Calculated properties

MGGAC predicts that a (11-20)-oriented BaPtTe surface [P6₃/mmc, hexagonal] (9.2 Å thick) has a calculated band gap of 0.21 eV.

HSEsol+SOC gives CaPd₂GeSi [I4mm, tetragonal] a calculated band gap of 0.00 eV.

HSEsol gives YSc3Rh4Te4 [P-43m] a calculated band gap of 0.99 eV.

DFT (PBEsol) predicts that SrMg₄Ge₃ [P4/mmm, tetragonal] has a calculated band gap of 0.00 eV.